First-principles data

DFT-r2SCAN predicts that Nb2Ni3S8 (space group Pbam) has an enthalpy of formation of -0.86 eV/atom.

rev-vdW-DF2 gives Sb4Te3 (space group R3m, #160) an enthalpy of formation of -0.06 eV/atom.

r²SCAN+rVV10 predicts that NPdSr (space group P4/mmm, #123) has an enthalpy of formation of -0.59 eV/atom.

DFT-r2SCAN gives O2Y2Zn (space group I4/mmm, #139) an enthalpy of formation of -2.57 eV/atom.

DFT-r2SCAN predicts that Nb2Pt3Sn2Sb (space group Imm2) has an enthalpy of formation of -0.52 eV/atom.

r²SCAN+rVV10 gives Ta3Te4 (space group P63/m) an enthalpy of formation of -0.35 eV/atom.

DFT-r2SCAN predicts that K2Li12S7 (space group P-6) has an enthalpy of formation of -1.46 eV/atom.

r²SCAN+rVV10 predicts that BaGaGeH (space group P3m1, #156) has an enthalpy of formation of -0.64 eV/atom.

DFT-PBEsol predicts that H4Li3Pd (space group P-3m1, #164) has an enthalpy of formation of -0.36 eV/atom.

r²SCAN+rVV10 gives Ba2TiPoO6 (space group Fm-3m) an enthalpy of formation of -2.74 eV/atom.

DFT-r2SCAN gives NaP (space group P212121, #19) an enthalpy of formation of -0.51 eV/atom.

r²SCAN+D4 predicts that GeSbTe3 (space group R-3, #148) has an enthalpy of formation of -0.11 eV/atom.

DFT-HSE06 predicts that SeZn has an enthalpy of formation of -0.88 eV/atom. Experiment gives it a formation enthalpy of -164.54 kJ/mol (298 K).

DFT-r2SCAN gives N2PdRa (space group P2/m, #10) an enthalpy of formation of -0.21 eV/atom.

DFT-r2SCAN gives S4Se2Sn3 (space group P-3m1, #164) an enthalpy of formation of -0.46 eV/atom.

DFT-r2SCAN gives MgP8Sc (space group P-1, #2) an enthalpy of formation of -0.48 eV/atom.

DFT-r2SCAN predicts that GaNNb3 (space group Cmcm, #63) has an enthalpy of formation of -0.81 eV/atom.

r²SCAN+rVV10 gives BaGeP2Se6 (space group P21, #4) an enthalpy of formation of -0.67 eV/atom.

optB86b-vdW gives ReS6SbTa2 (space group C2/m, #12) an enthalpy of formation of -0.92 eV/atom.

DFT-HSE06 predicts that AsIn3Te3 (space group Pm, #6) has an enthalpy of formation of -0.40 eV/atom.

r²SCAN+rVV10 predicts that CdHgP4 (space group Pc, #7) has an enthalpy of formation of -0.09 eV/atom.

r²SCAN+D4 predicts that ClGa (space group Cmcm, #63) has an enthalpy of formation of -0.77 eV/atom.

DFT-r2SCAN predicts that Al3As4NaZn (space group P63mc, #186) has an enthalpy of formation of -0.49 eV/atom.

DFT-PBE predicts that Au3GePb (space group P4mm, #99) has an enthalpy of formation of -0.01 eV/atom.